First-principles data

According to M05-2X, ordered SrZr₀.₅Ti₀.₅N₂ (space group P4mm) has a computed smallest valence-to-conduction band gap at the same k-point of 5.008 eV.

At the GLLB-SC level, PbS (space group P6₃mc) shows a computed smallest valence-to-conduction band gap at the same k-point of 1.072 eV. In the lab, PbS (rocksalt, Fm-3m) shows a smallest direct gap of 0.41 eV (300 K, direct).